DFT results

| Crystal | Space group | Method | net magnetization [μB per atom] |
|---|---|---|---|
| tetragonal lanthanum zinc antimonide La2ZnSb4 | P-4m2 | r2SCAN | 0.0 |
| MnCrO3(OH) | Pc | r²SCAN+U | 0.0 |